TASK gives O_i near the SiO2/Si0.5Ge0.5(001) interface, Si0.5Ge0.5 coherently strained to Si (1.0 Å into the Si0.5Ge0.5 from interface 2, bonded to 2 Si at charge 0) (remark: one site in one model; shallow levels aren't counted) a stable charge across the gap of Si0.5Ge0.5 of 0.00 e.
hybrid DFT (HSE06) gives a Si dangling bond (backed by one Ge, one O and one Si) with Sb in place of the Si near the interface of HfO2/SiO2 on Si0.5Ge0.5(001) strained to Si (0.6 Å into the Si0.5Ge0.5 from interface 1, the upper (001) face of Si0.5Ge0.5 against SiO2) (remark: one site in one model; shallow levels aren't counted) a stable charge across the gap of Si0.5Ge0.5 of 0.00 e.